Calculated properties

When SiH<sub>2</sub>Cl<sub>2</sub>(ads) on C54-TiSi<sub>2</sub>(111) (Si-term., 15.4 F/nm² preadsorbed) (A = 1.36 nm²) is calculated with optB88-vdW//rev-vdW-DF2 (remark: the same calculation in rev-vdW-DF2 missed its lab check on clean surfaces; the surface itself rearranges; the layer rearranges into a lower form than its reference; may include a further rebuilding of the surface), the E<sub>ads</sub> (negative if bound) is -0.50 eV.
When a Zn atom (bonded to 4 O; 3.54 Å from the defect) at an O vacancy with one H 2.4 Å away (charge -1; as H on metal; the missing O was bonded to 1 Ga and 3 Zn; the metals nearest to the vacant site are Zn at 1.6 Å, Ga at 1.8 Å, Zn at 2.0 Å, Zn at 2.5 Å and Zn at 3.5 Å) in amorphous gallium zinc oxide with an atomic Ga:Zn ratio of 1:2 is calculated with r²SCAN (remark: not checked against measurements; a learned potential made the glass; metals trap two of the electrons, and in HSE06 such forms are almost never as stable as charge +1; without the cell's charged background, about 0.2 eV higher per unit of positive charge; with the core hole its sign may differ), the initial-state Zn 1s core-level binding energy shift relative to the Zn average in the defect-free film is 0.13 eV and the initial-state zinc 1s core-electron binding energy minus that of the same atom without the defect is -0.13 eV.
We ran LAK on r²SCAN geometries on orthorhombic Pmc2₁ MgZnO<sub>2</sub> with Nb at 2.6×10²¹ cm⁻³ on 12.5% of Zn sites (ordered alloy, periodic neutral dopants, undoped r2SCAN lattice parameters, site sym. m, w/o SOC) (remark: not checked against measurements; the host is distorted throughout the cell; another form is close in energy, and other methods may prefer it) and found that its computed second-lowest majority-spin in-gap impurity band, mean energy above the VBM is 3.17 eV, its computed E − E<sub>V</sub> at the bottom of the second-lowest majority-spin in-gap impurity band is 3.14 eV, its computed top edge of the second-lowest spin-majority impurity band in the band gap relative to the valence band maximum is 3.19 eV, its filling of the second-lowest spin-majority impurity band within the gap is 100 %, its share on Nb of the second-lowest majority-spin impurity band in the gap is 80 % and its percentage of the second-lowest-energy majority-spin dopant-induced gap band residing on atoms next to niobium is 12 %.
We ran vdW-DF2 on trimethylindium (TMI) on pristine TiC(100) (adsorbed without dissociation, 0.82/nm²) (remark: the same calculation in r2SCAN+rVV10 missed its lab check; at best metastable, as a reacted form is lower in r2SCAN+rVV10) and found that its adsorption energy E<sub>ads</sub> (negative = exothermic) is -0.81 eV.
We ran binary-encounter-Bethe (BEB) theory on G0W0 levels//ωB97X-D3(BJ) on gaseous Si(CF3)F2 (name: difluoro(trifluoromethyl)silicon) (remark: not checked against measurements) and found that its electron-impact total ionization cross section (TICS) at 12 eV is 0.0803 Å², its electron-impact total ionization cross section (TICS) at 15 eV is 0.287 Å², its electron-impact total ionization cross section (TICS) at 20 eV is 1.35 Å², its electron-impact total ionization cross section (TICS) at 30 eV is 4.29 Å², its electron-impact total ionization cross section (TICS) at 50 eV is 7.57 Å² and its electron-impact total ionization cross section (TICS) at 70 eV is 8.98 Å².
When In replacing Hf complexed with the Cu interstitial (In<sub>Hf</sub>–Cu<sub>i</sub>) in monoclinic HfO<sub>2</sub> (charge +1, spin 1/2, about C1 symmetry, nucleus: Cu with 4 O at 1.90 to 1.93 Å, 1 In at 2.51 Å and 1 Hf at 2.58 Å, part of the defect and with the most spin) is calculated with PBEsol on HSE06 geometries (remark: transition-metal guests' couplings missed their lab check; the orbital term is left out, and may be large), the axial hyperfine parameter b of copper-63 (A∥ = a<sub>iso</sub> + 2b) is -206 MHz.
When a complex of one nitrogen vacancy and 2 hydrogen atoms near the interface of Al<sub>2</sub>SiO<sub>5</sub> on GaN(0001) (1.5 Å into the GaN from its (0001) gallium-face interface with Al<sub>2</sub>SiO<sub>5</sub> (interface 1)) is calculated with HSE (remark: one site in one model; its depth differs with its charge; this method missed its lab check), the (+1/-1) charge transition level above the VBM of GaN is 3.11 eV.
When the gas-phase ion-pair formation e⁻ + Ni(vtms)(CO)3 → Ni(vtms)(CO)2⁻ + CO⁺ + e⁻ (vtms: vinyltrimethylsilane) is calculated with ωB97M-V//ωB97X-D3(BJ) (remark: not checked against measurements; the double hybrid and the other functionals disagree), the thermochemical threshold at 0 K is 14.39 eV.
We ran ωB97M-V/SMD//B3LYP-D4 on hydrolysis of the In–N bond in the InN cluster model In(OH)F(H<sub>2</sub>O)-NHIn(OH)<sub>2</sub>(H<sub>2</sub>O) by H2O in aqueous solution (hydrolysis in pure water, 3 additional explicit water molecules) (remark: this method missed its lab check; the metal has fewer neighbors than in many solids, so may react far more easily than its film; the metal may hold too few waters; ωB97M-V's barriers on metals are below measured ones; forms with a further bridge, which can be much lower, were left out) and found that its implicit-solvent correction to the activation free energy at 25 °C is -23.2 kJ mol⁻¹, its ZPE contribution to ΔG‡ at 25 °C is 1.0 kJ mol⁻¹, its thermal enthalpy correction to ΔG‡ (excluding ZPE) at 25 °C is -4.3 kJ mol⁻¹ and its -TΔS term in the Gibbs free energy barrier at 25 °C is 9.7 kJ mol⁻¹.
When CH<sub>2</sub>NCH* → CH<sub>2</sub>NC* + H* on Al/Cu-terminated η2-CuAl(001) (axes b < c < a) is calculated with r²SCAN+rVV10//rev-vdW-DF2 (remark: not checked against measurements), the reaction energy E<sub>rxn</sub>, non-interacting separate adsorbates is 0.78 eV.
When an O atom (bonded to 2 In and 2 Zn; 3.04 Å from the defect) at an O vacancy (charge 0; the missing O was bonded to 2 In and 2 Zn; nearest metals Zn at 1.4 Å, In at 1.8 Å, Zn at 1.9 Å, In at 2.5 Å and In at 3.5 Å) in a-InGaZnO (In:Ga:Zn = 2:1:3) is calculated with r²SCAN (remark: such values missed their lab check; a learned potential made the glass), the C_Q(¹⁷O) is 3.21 MHz and the electric-field-gradient (EFG) asymmetry η is 0.84.
When an Al vacancy near the interface of a SiO<sub>2</sub> layer on the polar faces of Al<sub>0.25</sub>Ga<sub>0.75</sub>N (0.6 Å into the Al0.25Ga0.75N from interface 1, the metal face, (0001), of Al0.25Ga0.75N against SiO2, at a site bonded to 3 N + 1 O) is calculated with HSE (remark: one site in one model; this method missed its lab check), the one third of the trace of the 14N hyperfine tensor A, atom with the most spin, charge state +2 is 18.9 MHz.